Calculated properties

At the optB88-vdW//rev-vdW-DF2 level, the reaction Al(N(CH3)2)(CH3)* → Al(N(CH3)2)* + CH3* on Mo(110) (remark: this method puts whole depositions too far uphill) shows a ΔE_r (each adsorbed species calculated separately) of -0.09 eV. According to LDA, Al0.67Sc0.33N with 8.33% cation-site B doping in the layered-hexagonal (h-BN-type) phase, layers held planar (epitaxial constraint: wurtzite-phase (0001), biaxial strain +3%, single quasirandom configuration, Al28Sc16B4N48) (remark: not checked against measurements) has an a of 3.326 angstrom and a c-axis length of 4.362 angstrom.